First-principles data

Q: What does DFT-PBE give for YScAlN$_3$ (No. 12) (at 6 gigapascals)?
A: The average electron effective mass is 0.29 mₑ.

Q: What does DFT (LDA) give for LiPbAlBi$_2$ (No. 47) (+3.6% (001) biaxial strain)?
A: The distance from Pb to its farthest first-shell neighbor is 3.556 Å and the lattice strain perpendicular to the (001) planes is -3.480 %.

Task: estimate the DFT-PBE result for In2GeSiO7 (Pm) (remark: doubtful).
Answer: m$_h$* (harmonic average over directions) 5.023 mₑ

Task: estimate the SCAN result for NiRhZnSi (No. 216) (at 6 gigapascals).
Answer: theoretical electronic band gap 0.00 eV

Q: What does r2SCAN+rVV10 give for ordered PtS₀.₂₅Se₀.₂₅Te₁.₅ (No. 6) (remark: doubtful: it includes the strain energy of another functional's geometry)?
A: The formation enthalpy is -0.30 eV/atom.

Task: estimate the PBE+D3(BJ) result for Mo2Se3Te (P3m1).
Answer: average volume per atom 20.8 A^3/atom

Task: estimate the DFT-r2SCAN result for a two-dimensional (2D) nanosheet of Ge$_2$SeTe (+0.5% in-plane biaxial strain) (remark: doubtful).
Answer: average electron effective mass 0.14 mₑ

Task: estimate the DFT-PBE result for anatase-type zirconia (No. 141) (under biaxial strain of -3% in the (110) plane, other dimensions fixed) (remark: doubtful).
Answer: m$_h$* (harmonic average over directions) 1.118 mₑ